| formula | symmetry | case | theory | remark | result |
|---|---|---|---|---|---|
| intermetallic Co4NiCu3 | No. 166 | neutral point defect v_Cu, 32-atom supercell, elemental reference states | PET-OMat-S (machine-learned potential) | - | formation energy 1.26 eV |
| silver zinc chloride Ag2ZnCl4 | No. 82 | point defect Ga_Zn, 1-in-5 replacement | HSE06 | doubtful: it includes the strain energy of another functional's geometry | substitution energy 1.75 eV |
| SbS2 | No. 12 | - | HSE06+D3 | - | density 4.239 g/cm³; mean distance to the nearest neighbour 2.312 Å; lattice constant a 15.17 Å; lattice constant b 3.892 Å; lattice constant c 11.81 Å; β of the conventional cell 123.3 ° |
| potassium gold cadmium selenide KAuCdSe2 | No. 2 | point defect Ca_K, 1-in-6 replacement | r2SCAN | doubtful: it includes the strain energy of another functional's geometry | substitution energy 0.14 eV |
| Ga4BAs4Sb | R3m | (11-20) surface, 3.9 Å film | PET-OMat-S (machine-learned potential) | - | surface energy 0.29 J/m2 |
| lutetium zirconium titanium oxide Lu2ZrTiO7 | No. 74 | - | PBEsol | - | median energy of the optical transitions 7.638 eV; hole mass (harmonic mean over directions) 1.103 m_e |
| platinum monosulfide (PtS) | No. 84 | point defect Ir_Pt (site 1 of 3), 1-in-16 replacement | PBEsol | - | substitution energy 1.53 eV |
| (100)-oriented intermetallic PdNi4 surface | No. 12 | 7.2 Å slab | r2SCAN | - | magnetic moment 0.69 μB/atom |